Calculated properties

[LDA on r2SCAN+rVV10 geometries] free-standing TiO2 in the rutile structure (P42/mnm, (100) slab, thickness = 6 cation layers), at -2% biaxial strain, bare (remark: not checked against measurements; these methods wrongly put other TiO2 phases below rutile): energy relative to the bulk rutile (P42/mnm) phase without strain = 301.0 meV per cation, energy of the equally strained crystal that it was cut from relative to the bulk rutile (P42/mnm) phase without strain = 0.0 meV per cation